Compound, Case, Functional, Remark, -3/-4 CTL relative to the Si₀.₂₅Ge₀.₇₅ VBM [eV]
V_Ge near the interface of SiO₂ on a strain-relaxed Si₀.₂₅Ge₀.₇₅(001) substrate, "4.7 Å into the Si0.25Ge0.75 from interface 2, at a site bonded to 3 Ge + 1 Si", TASK, one site in one model; one charge is only metastable; includes a wider rearrangement of the stack; not converged with the cell's size; the same calculation in HSE06 missed its lab check, 1.26